Calculated properties

gas-phase dissociative electron attachment e⁻ + Rh(allyl)(CO)2 → Rh(allyl)(CO)⁻ + CO by CCSD(T)//ωB97X-D3(BJ) (remark: not checked against measurements) → thermochemical threshold Eth(0 K) 0.96 eV
the gas-phase dissociative electron attachment e⁻ + Mg(NHMe)(NEtMe) → Mg(NHMe)⁻ + NEtMe by r²SCAN-D4//ωB97X-D3(BJ) (remark: not checked against measurements) → thermochemical threshold Eth(0 K) 1.71 eV
gas-phase ion-pair formation e⁻ + MoCl3(NCMe)2 → MoCl3(NCMe)⁻ (rearranged) + MeCN⁺ + e⁻, NCMe: acetonitrile by B2GP-PLYP-D3(BJ)//ωB97X-D3(BJ) (remark: not checked against measurements) → thermochemical threshold Eth(0 K) 10.64 eV
gas-phase dissociative electron attachment e⁻ + ZnEt(iPr) → Zn(iPr)⁻ + C2H5 by CCSD(T)//ωB97X-D3(BJ) (remark: not checked against measurements) → thermochemical threshold Eth(0 K) 2.01 eV
gas-phase dissociative ionization e⁻ + SbH2(NEt2) → SbH(NEt2)⁺ + H + 2 e⁻ by B2GP-PLYP-D3(BJ)//ωB97X-D3(BJ) (remark: not checked against measurements) → thermochemical threshold Eth(0 K) 8.97 eV
gas-phase dissociative ionization e⁻ + InBr3(OMe2) → InBr2(OMe2)⁺ + Br + 2 e⁻ by CCSD(T)//ωB97X-D3(BJ) (remark: not checked against measurements) → thermochemical threshold Eth(0 K) 10.18 eV
gas-phase dissociative ionization e⁻ + La(NH2)(OEt)2 → La(OEt)2 + NH2⁺ + 2 e⁻ by PBE0-D3(BJ)//ωB97X-D3(BJ) (remark: not checked against measurements) → thermochemical threshold Eth(0 K) 14.79 eV
the gas-phase dissociative ionization e⁻ + Se(OH)(OtBu) → Se(OtBu) + OH⁺ + 2 e⁻ by B2GP-PLYP-D3(BJ)//ωB97X-D3(BJ) (remark: not checked against measurements) → thermochemical threshold Eth(0 K) 15.72 eV